crystal, space group, method, volume [Å³/atom]
CsGd₂Cu₃S₅, No. 63, r2SCAN meta-GGA, 22